Simulation summary

Formula & Space group & Functional & E_form [eV per atom] & experimental value \\
\hline
WSeBr4 & I4 & r2SCAN+rVV10 & -0.50 & - \\
rhombohedral Rb₂Lu₃SbS₄ & R3̄m, #166 & DFT (r2SCAN) & -1.90 & - \\
cubic GdRuZn₂ & Fm3̄m, #225 & DFT (r2SCAN) & -0.10 & - \\
LiBaVO4 & P63 & DFT (PBE) & -2.68 & - \\
monoclinic Bi₂S₃ & P2₁/m, #11 & DFT (r2SCAN) & -0.38 & Bi2S3 (Pnma): formation enthalpy -34.2 kcal/mol (298 K) \\
orthorhombic Li₂Nd₂Si₃ & Cmcm, #63 & DFT (PBE) & -0.62 & - \\
Ag3TaS4 & Pmn21 & DFT (r2SCAN) & -0.57 & - \\
monoclinic C₂O₂S₃ & P2₁, #4 & r2SCAN+D4 & -0.34 & - \\